HSE06 hybrid DFT gives Ga on Al's site next to Mg on Al's site in wurtzite AlN in P63mc (charge 0, spin 1/2, about Cs symmetry, nucleus: N with 3 Al at 1.84 to 1.88 Å and 1 Mg at 1.99 Å, 3.31 Å from the atom with the most spin, mean of 2 alike) a ¹⁴N isotropic hyperfine coupling constant of 1.68 MHz, a ¹⁴N anisotropic hyperfine constant b (A∥ = a + 2b) of 2.28 MHz, a Voronoi spin population of the atom of 0.042 electrons, a spin-up minus spin-down s occupation in the atom's PAW sphere of 0.001 electrons and an integrated p spin density inside the atomic PAW sphere of 0.030 electrons.